{"formula": "CdK2FCl3", "sg": "Immm", "xc": "r²SCAN+D3(BJ)", "CBM effective mass [mₑ]": 0.48}
{"formula": "Na3Ba2CaP2As", "sg": "Amm2", "xc": "MGGAC", "CBM effective mass [mₑ]": 0.48}